Calculated properties

A surface Hf atom (bonded to 6 O, and to N of the adsorbate; 1.9 Å below the adsorbate-free surface's top heavy atom) beside intact adsorbed Hf(NEtMe)4 on hydroxylated monoclinic HfO2(-111), with 2.3 terminal OH, 2.3 bridging OH and 2.3 H2O per nm² (coverage 0.76 per nm²) was studied in PBEsol ΔSCF on r²SCAN+rVV10 geometries (remark: its lab check passed, but had no case like this; at best metastable, as a reacted form is lower; a bond of the surface opens; less sure for a transition metal in a compound), where its binding energy offset of the hafnium 4f7/2 photoemission peak from the substrate's own peak equals 0.08 eV. The C_N–Zr_Al complex in wurtzite aluminium nitride (space group #186) (charge +1, spin 1/2, about C3v symmetry, nucleus: C with 3 Al at 1.97 Å and 1 Zr at 2.10 Å, part of the defect and with the most spin) was studied in HSE06, where its ¹³C hyperfine tensor eigenvalue with the smallest absolute value equals -10.3 MHz, its intermediate-magnitude principal value of the ¹³C hyperfine tensor equals -10.3 MHz, its principal ¹³C hyperfine coupling constant of largest magnitude equals 168 MHz and its core polarisation term of the ¹³C isotropic HFCC equals -67.3 MHz. an isolated silver adatom on the (0001) surface of titanium subjected to 3% tensile biaxial strain was studied in RPBE (remark: the same calculation in r2SCAN+rVV10 missed its lab check on metal adatoms), where its adatom adsorption energy, E_ads = E(slab+atom) − E(slab) − E(atom) equals -2.377 eV. Within G0W0@ωB97X-D3(BJ)//ωB97X-D3(BJ), gaseous AsCl2(SH) (name: dichloro(sulfanyl)arsine) (remark: not checked against measurements) is found to have a binding energy of occupied level 10 counted down from the HOMO, degenerate levels counted once of 23.5 eV, a binding energy of occupied level 11 counted down from the HOMO, degenerate levels counted once of 25.1 eV and a binding energy of occupied level 12 counted down from the HOMO, degenerate levels counted once of 26.4 eV.